DFT results

Crystal & Symmetry & Functional & Largest atomic magnetic moment [μ_B] & Magnetisation μ_0M [T] & Magnitude of the spin polarization at the Fermi level [%] \\
\hline
GeRuSiO₆ & No. 4 & r2SCAN & 0.94 & 0.01 & 3 \\